Task: estimate the HSE06 result for a H–Mg defect pair (H_i–Mg_Ti) in anatase (titania) (ground-state structure at each charge state q) (remark: an unsure charge correction; not checked against measurements).
Answer: ΔE^f (q = -1, E_F = E_v, hydrostatic, ΔV/V_0 = +1.5%) -105 meV, ΔE_form (+2% biaxial strain, (001) plane, q = -1, E_F at VBM) -330 meV and formation energy at +1% strain under [100] uniaxial stress relative to the unstrained crystal, charge state -1, energetically most favourable orientation, Fermi level at the valence band maximum -88 meV

Q: What does HSE06 give for H at an interstitial site (H_i) in zinc-blende indium(III) phosphide (ground-state structure at each charge state q) (remark: a charge isn't stable at this strain)?
A: The ΔE^f (q = -1, E_F = E_v, hydrostatic, ΔV/V_0 = +1.5%) is -7 meV, the change in defect formation energy at +2% biaxial strain in the (001) plane, most favorable orientation, charge state -1, Fermi level at the VBM is -130 meV and the formation energy at +1% strain under [110] uniaxial stress relative to the unstrained crystal, charge state -1, energetically most favourable orientation, Fermi level at the valence band maximum is -41 meV.

Q: What does HSE06 give for C on As's site next to a vacancy of As in zinc-blende GaAs (F-43m) (in its lowest form at each charge) (remark: the pair may not be bound; a charge isn't stable at this strain)?
A: The ΔE^f (q = -2, E_F = E_v, hydrostatic, ΔV/V_0 = +1.5%) is 318 meV and the change in defect formation energy at +2% biaxial strain in the (001) plane, most favorable orientation, charge state -2, Fermi level at the VBM is 4 meV.

Q: What does HSE06 give for Cl on O's site next to interstitial H in Cu2O (Pn-3m) (in its lowest form at each charge) (remark: the supercell may bias an open shell's anisotropy; a charge isn't stable at this strain; not checked against measurements)?
A: The ΔE^f (q = -1, E_F = E_v, hydrostatic, ΔV/V_0 = +1.5%) is -28 meV.

Q: What does HSE06 give for a N-site vacancy (V_N) in α-gallium(III) nitride (ground-state structure at each charge state q) (remark: a charge isn't stable at this strain; not checked against measurements)?
A: The change in defect formation energy at +1.5% volumetric strain under hydrostatic deformation, charge state 0 is 21 meV and the strain-induced shift in formation energy under +2% in-plane biaxial strain on (001), charge state q = 0 is 19 meV.

Q: What does HSE06 give for a vacancy of O next to a vacancy of O in InGaZnO4 (P2/m) (with its cations ordered, in its lowest form at each charge) (remark: a charge isn't stable at this strain; not checked against measurements)?
A: The change in defect formation energy at +1.5% volumetric strain under hydrostatic deformation, charge state 0 is 157 meV, the strain-induced shift in formation energy under +2% in-plane biaxial strain on (001), charge state q = 0 is 349 meV and the formation energy change ΔE_form of the defect in charge state 0 (uniaxial stress ∥ [100], +1% strain) is 80 meV.

Q: What does HSE06 give for Mg on Si's site next to a vacancy of O in alpha-quartz SiO2 (P3221) (in its lowest form at each charge) (remark: it may have changed its form; not checked against measurements)?
A: The change in defect formation energy at +1.5% volumetric strain under hydrostatic deformation, charge state 0 is -63 meV and the ΔE_form (+1% strain, uniaxial stress ∥ [100], q = 0, most stable orientation) is -65 meV.

Q: What does HSE06 give for an As-on-Ga antisite defect (As_Ga) in CuAu-I ordered In0.5Ga0.5As (P-4m2, #115) (ordered phase of the alloy, minimum-energy defect configuration at each q) (remark: a charge isn't stable at this strain; not checked against measurements)?
A: The change in defect formation energy at +1.5% volumetric strain under hydrostatic deformation, charge state 0 is -69 meV and the strain-induced shift in formation energy under +2% in-plane biaxial strain on (001), charge state q = 0 is -142 meV.